1. pristine NiSi(010) in the Pnma setting with b as the smallest lattice parameter, surface Ni atom (bonded to 5 Si, and to N of the adsorbate; 1.7 Å below the adsorbate-free surface's top heavy atom) beside reacted NO (split into N (on Ni and Si) and O (on Si)), 0.89 nm⁻² coverage: RPBE ΔSCF on r2SCAN+rVV10 geometries (remark: its lab check passed, but had no case like this; the thin slab distorts; the surface is metastable, as it has a lower form; other products may be lower) core-level Ni 2p3/2 binding-energy shift (relative to the substrate's own line) -0.47 eV